DFT results

Formula & Case & Functional & Remark & Result \\
\hline
clean copper (110) surface & ordered monolayer of the thiol C12H26S (R-SH → RS* + ½ H2, R = dodecyl), 5.58 molecules per nm², 1 per cell & BEEF-vdW on rev-vdW-DF2 geometries & not checked against measurements; without the metal adatoms that real thiolates bind; a thicker slab binds a little more weakly & reaction energy per molecule relative to the uncoated surface and gas-phase molecules (negative = favorable) -1.81 eV \\
bare tetragonal SrTiO3(001), TiO2-ended & ordered monolayer of the carboxylic acid C7H6O2 (R-COOH → RCOO* + H*, R = phenyl, H* on a surface anion), 3.3 molecules per nm², 1 per cell & r²SCAN+rVV10 on rev-vdW-DF2 geometries & not checked against measurements & reaction energy per molecule relative to the uncoated surface and gas-phase molecules (negative = favorable) -2.74 eV \\
clean RuO₂(110) surface & ordered monolayer of the sulfonic acid C4H10O3S (R-SO3H → RSO3* + H*, R = butyl, H* on a surface anion), 2.55 molecules per nm², 1 per cell & rev-vdW-DF2 & not checked against measurements; r2SCAN+rVV10's magnetism here may be an artefact; without spin, though the layer may be magnetic & reaction energy per molecule relative to the uncoated surface and gas-phase molecules (negative = favorable) -3.37 eV; reaction energy per unit area relative to the uncoated surface and gas-phase molecules (negative = favorable) -8.6 eV/nm² \\
uncovered β-Ga₂O₃ (010) surface & ordered monolayer of C6H6O (R-OH → RO* + H*, R = phenyl, H* on a surface anion), 2.91 molecules per nm², 2 per cell & rev-vdW-DF2 & not checked against measurements; the uncoated surface has a lower, rebuilt form & reaction energy per molecule relative to the uncoated surface and gas-phase molecules (negative = favorable) -2.22 eV; reaction energy per unit area relative to the uncoated surface and gas-phase molecules (negative = favorable) -6.5 eV/nm² \\
clean titanium (0001) surface & ordered monolayer of the phosphonic acid C4H11O3P (R-PO(OH)2 → RPO3H* + ½ H2, R = butyl), 4.49 molecules per nm², 1 per cell & rev-vdW-DF2 & not checked against measurements; r2SCAN+rVV10's magnetism here may be an artefact; without spin, though the layer may be magnetic & reaction energy per molecule relative to the uncoated surface and gas-phase molecules (negative = favorable) -4.12 eV; reaction energy per unit area relative to the uncoated surface and gas-phase molecules (negative = favorable) -18.5 eV/nm² \\
bare Al(111) & ordered monolayer of the phosphonic acid C6H6F9O3P (R-PO(OH)2 → RPO3H* + ½ H2, R = 1H,1H,2H,2H-perfluorohexyl), 2.9 molecules per nm², 1 per cell & optB88-vdW on rev-vdW-DF2 geometries & not checked against measurements; a thicker slab binds a little more weakly & reaction energy per molecule relative to the uncoated surface and gas-phase molecules (negative = favorable) -3.25 eV \\
bare rutile TiO2(110) & ordered monolayer of the amine C10H6F17N (R-NH2 → RNH2*, R = 1H,1H,2H,2H-perfluorodecyl), 3.49 molecules per nm², 2 per cell & BEEF-vdW on rev-vdW-DF2 geometries & not checked against measurements; sensitive to the slab's thickness & reaction energy per molecule relative to the uncoated surface and gas-phase molecules (negative = favorable) -1.66 eV \\
clean MgO(100) surface & ordered monolayer of the amine C4H11N (R-NH2 → RNH2*, R = butyl), 3.79 molecules per nm², 1 per cell & BEEF-vdW on rev-vdW-DF2 geometries & not checked against measurements & reaction energy per molecule relative to the uncoated surface and gas-phase molecules (negative = favorable) -0.53 eV \\
bare hexagonal La₂O₃(0001) & ordered monolayer of the sulfonic acid C10H5F17O3S (R-SO3H → RSO3* + H*, R = 1H,1H,2H,2H-perfluorodecyl, H* on a surface anion), 2.49 molecules per nm², 1 per cell & rev-vdW-DF2 & not checked against measurements; includes a rearrangement of the surface & reaction energy per molecule relative to the uncoated surface and gas-phase molecules (negative = favorable) -3.23 eV; reaction energy per unit area relative to the uncoated surface and gas-phase molecules (negative = favorable) -8.1 eV/nm² \\
clean nickel (111) surface & ordered monolayer of the phosphonic acid C10H6F17O3P (R-PO(OH)2 → RPO3H* + ½ H2, R = 1H,1H,2H,2H-perfluorodecyl), 2.4 molecules per nm², 1 per cell & optB88-vdW on rev-vdW-DF2 geometries & not checked against measurements & reaction energy per molecule relative to the uncoated surface and gas-phase molecules (negative = favorable) -2.63 eV \\
clean rhodium (111) surface & ordered monolayer of the amine C12H27N (R-NH2 → RNH2*, R = dodecyl), 4.6 molecules per nm², 2 per cell & BEEF-vdW on rev-vdW-DF2 geometries & not checked against measurements & reaction energy per molecule relative to the uncoated surface and gas-phase molecules (negative = favorable) -1.36 eV; surface work function prior to functionalisation 5.36 eV \\
bare wurtzite ZnO(10-10) & ordered monolayer of the amine C4H11N (R-NH2 → RNH2*, R = butyl), 4.47 molecules per nm², 3 per cell & BEEF-vdW on rev-vdW-DF2 geometries & not checked against measurements & reaction energy per molecule relative to the uncoated surface and gas-phase molecules (negative = favorable) -1.17 eV \\
pristine m-HfO₂(001) & ordered monolayer of the sulfonic acid C10H5F17O3S (R-SO3H → RSO3* + H*, R = 1H,1H,2H,2H-perfluorodecyl, H* on a surface anion), 1.9 molecules per nm², 1 per cell & r²SCAN+rVV10 on rev-vdW-DF2 geometries & not checked against measurements; the surface may rebuild to a lower form; includes a rearrangement of the surface & reaction energy per molecule relative to the uncoated surface and gas-phase molecules (negative = favorable) -4.35 eV \\
bare rutile GeO2(110) & ordered monolayer of the thiol C8H18S (R-SH → RS* + H*, R = octyl, H* on a surface anion), 2.8 molecules per nm², 1 per cell & rev-vdW-DF2 & not checked against measurements; sensitive to the slab's thickness & reaction energy per molecule relative to the uncoated surface and gas-phase molecules (negative = favorable) -2.06 eV; reaction energy per unit area relative to the uncoated surface and gas-phase molecules (negative = favorable) -5.8 eV/nm² \\
bare rutile SnO2(110) & ordered monolayer of the sulfonic acid C8H18O3S (R-SO3H → RSO3* + H*, R = octyl, H* on a surface anion), 4.66 molecules per nm², 2 per cell & optB88-vdW on rev-vdW-DF2 geometries & not checked against measurements; sensitive to the slab's thickness; not every molecule is bonded to the surface & reaction energy per molecule relative to the uncoated surface and gas-phase molecules (negative = favorable) -3.05 eV \\
pristine m-ZrO₂(1̄11) & ordered monolayer of the alcohol C8H18O (R-OH → RO* + H*, R = octyl, H* on a surface anion), 4.51 molecules per nm², 2 per cell & r²SCAN+rVV10 on rev-vdW-DF2 geometries & not checked against measurements; protons moved, so the layer isn't quite the equation's product & reaction energy per molecule relative to the uncoated surface and gas-phase molecules (negative = favorable) -1.97 eV \\